DFT results

When monoclinic Ru<sub>2</sub>CuAl<sub>6</sub> (space group C2/c) is calculated with r²SCAN, the shortest center-to-vertex distance in the Ru coordination polyhedron is 2.502 Å and the longest Ru bond length in the first coordination shell is 2.519 Å.